According to r2SCAN, orthorhombic Cr$_7$C$_3$ in Pnma, No. 62 has a spin magnetic moment of Cr of 0.79 Bohr magnetons.

According to r2SCAN+rVV10, cubic AuGa$_2$ in Fm$\bar{3}$m, No. 225 has a B$_0$ of 96 GPa.

According to OFR2, C15 LuIr$_2$ has a ΔH$_f$ of -0.82 eV per atom.

According to r2SCAN, brannerite-type MgV2O6 in C2/m has an atomisation energy per atom of 5.77 eV per atom.